DFT results

Task: estimate the PBEsol result for Hf2BiNaO6 (P4/mmm).
Answer: volume 13.6 Å³ per atom

Task: estimate the PBE result for ordered Mg0.25Zn0.75O (Pm).
Answer: volume 12.3 Å³ per atom